Computed values

DFT-PBEsol predicts that Li4Al4Si3Ge (space group P-43m) has a density of 2.350 g/cm³, a mean distance to the nearest neighbour of 2.555 Å, a lattice constant a of 5.913 Å, a mean distance from Ge to its 8 nearest neighbours of 2.567 Å and a mean distance from Si to its 8 nearest neighbours of 2.558 Å.
DFT-PBEsol predicts that NiCuO₂ (space group Pmmm) has a density of 7.181 g/cm³, a mean distance to the nearest neighbour of 2.072 Å, a lattice constant a of 2.925 Å, a lattice constant b of 2.936 Å, a lattice constant c of 4.153 Å and a mean distance from the Cu site to its 6 nearest neighbours of 2.074 Å.
DFT-r2SCAN predicts that CdTaHf (space group P4/nmm) has a density of 12.90 g/cm³, a mean distance to the nearest neighbour of 2.905 Å, a lattice constant a of 3.369 Å, a lattice constant c of 10.70 Å and a mean distance from the Cd site to its 14 nearest neighbours of 3.230 Å.
DFT-r2SCAN gives Ca3Te2Se (space group Immm) a density of 4.146 g/cm³, a mean distance to the nearest neighbour of 3.069 Å, a lattice constant a of 4.393 Å, a lattice constant b of 6.256 Å, a lattice constant c of 13.25 Å and a mean distance from the Ca site to its 6 nearest neighbours of 3.121 Å.